Simulation summary

## ordered Hf0.25Zr0.25Ti0.5O2 (space group C222, no. 21)
PBE results
volume: 13.1 Å³ per atom

## ordered Hf0.5Zr0.25Ti0.25O2 (space group I-4, no. 82)
r2SCAN+D3(BJ) results
volume: 10.9 Å³ per atom

## ordered GaP0.75As0.25 (space group Amm2, no. 38), external pressure of 1.5 GPa
PBE results
volume: 21.1 Å³ per atom

## ScCu2PS2 (space group I4/mmm, no. 139), ε_[100] = -3%, uniaxial
PBEsol results
volume: 17.5 Å³ per atom

## In3Al2BN6 (space group P3m1, no. 156)
PET-OMAD-S (machine-learned potential) results
volume: 12.2 Å³ per atom

## TaW4CN4 (space group P-6m2, no. 187), (0001)-plane biaxial strain: +1%
PBE results
volume: 10.7 Å³ per atom

## ordered AlAs0.25Sb0.75 (space group P-43m, no. 215)
PBE results
volume: 28.6 Å³ per atom

## MoTi3Si2Ge2 (space group Pmm2, no. 25)
r2SCAN results
volume: 15.4 Å³ per atom